* pristine NiAl(110), surface Al atom (bonded to 6 Ni and 3 Al, and to N of the adsorbate; 0.1 Å above the adsorbate-free surface's top heavy atom) beside intact adsorbed benzotriazole, 1.08 nm⁻² coverage: r2SCAN+rVV10 length of the shortest aluminum–nickel bond 2.41 angstrom, longest Al-Ni bond distance 2.68 angstrom, shortest Al–Al bond length 2.81 angstrom, longest Al–Al bond 2.95 angstrom, interatomic distance of the Al-N bond (substrate to adsorbate) 2.01 angstrom